DFT results

aqueous cleavage of the Ge-N bond of Ge(OH)3-NHGeH3 (a cluster model of germanium oxynitride) by H2O2 (keeping its O-O bond), 3 further explicit waters, etchant at 1 mol/L, associative path
functional: PBE0-D3(BJ)/SMD//B3LYP-D4
remark: this method missed its lab check; the change with temperature is unreliable
log₁₀(k_TST/s⁻¹) per bond (80 °C, [etchant] = 1 M): 3.8

zincblende InP (F-43m, no. 216), W(In), neutral, 1 unpaired electron, 1e20 defects/cm³
functional: r²SCAN + T-matrix and Boltzmann transport
remark: this method missed its lab check; leaves out scattering by the defect's spin or reorientation; sensitive to a small gap between the defect's levels
phonon thermal conductivity kph at 300 K for a Casimir length of 20 nm: 3.87 W/(m·K)
phonon thermal conductivity kph at 300 K for a Casimir length of 100 nm: 8.83 W/(m·K)
phonon thermal conductivity kph at 300 K for a Casimir length of 1000 nm: 18.7 W/(m·K)